DFT results

Task: estimate the HSE result for HfPtSn (F-43m).
Answer: computed least direct gap 2.46 eV

Q: What does r²SCAN give for hexagonal Os2Rh intermetallic (P6_3/mmc, hexagonal)?
A: The volume is 13.9 Å³/atom.

Q: What does HSE give for rhombohedral Pb2MgTeO6 (R-3, rhombohedral)?
A: The computed least direct gap is 4.35 eV, the computed band gap with spin-orbit coupling is 3.96 eV, the density is 8.64 g/cm³ and the energy above competing phases is 21 meV/atom.

Task: estimate the r²SCAN result for triclinic Na2Sr2Ti4VSi2O16(PO4) (P1, triclinic).
Answer: electronic permittivity 4.15, lowest optical vibration at Γ 64 cm⁻¹, highest vibration at Γ, with the longitudinal shift 1061 cm⁻¹ and mean frequency of the polar vibrations 130 cm⁻¹

Q: What does GGA-PBEsol give for hexagonal LaCuSn intermetallic (P6_3mc, hexagonal)?
A: The volume is 23.7 Å³/atom.

Q: What does r²SCAN give for hexagonal yttrium platinum phosphide YPtP (P-6m2, hexagonal)?
A: The volume is 19.0 Å³/atom.

Q: What does HSE give for SiSe2 (Pna21)?
A: The computed least direct gap is 3.17 eV.

Q: What does r²SCAN give for hexagonal Ti3Ir2PdGa3 intermetallic (P-62m, hexagonal)?
A: The volume is 15.1 Å³/atom.